Calculated properties

* quartz (SiO₂) (P3₂21, #154), nearest-neighbor C_Si–Oᵢ pair, charge -1, spin 1/2, about C1 symmetry, nucleus: O with 1 C at 1.32 Å and 1 Si at 1.84 Å, part of the defect, 2.17 Å from the atom with the most spin: HSE06 (remark: this charge is never the stable one) principal ¹⁷O hyperfine value (smallest in size) -4.21 MHz, principal ¹⁷O hyperfine value (middle in size) -4.59 MHz, principal ¹⁷O hyperfine value (largest in size) -89.3 MHz, core-polarization part of the isotropic ¹⁷O hyperfine coupling 23.1 MHz
* alpha-Al₂O₃, Ge_Al, charge -2, spin 1/2, about C3 symmetry, nucleus: O with 3 Al at 1.80 to 1.88 Å and 1 Ge at 2.05 Å, 2.05 Å from the atom with the most spin, mean of 3 alike: HSE06 (remark: this charge is never the stable one) principal ¹⁷O hyperfine value (smallest in size) 1.92 MHz, principal ¹⁷O hyperfine value (middle in size) 11.4 MHz, principal ¹⁷O hyperfine value (largest in size) 13.5 MHz, core-polarization part of the isotropic ¹⁷O hyperfine coupling 1.49 MHz
* HfO2 (Pca21), vacancy of O next to a vacancy of O, charge -1, spin 1/2, on the O site with 4 Hf at a mean 2.18 Å and the O site with 4 Hf at a mean 2.18 Å, about C1 symmetry, nucleus: O with 3 Hf at 2.02 to 2.16 Å, 3.59 Å from the atom with the most spin: HSE06 (remark: this charge is never the stable one; the electron may be partly the host's own) principal ¹⁷O hyperfine value (smallest in size) -9.31 MHz, principal ¹⁷O hyperfine value (middle in size) -9.39 MHz, principal ¹⁷O hyperfine value (largest in size) -18.3 MHz, core-polarization part of the isotropic ¹⁷O hyperfine coupling 2.09 MHz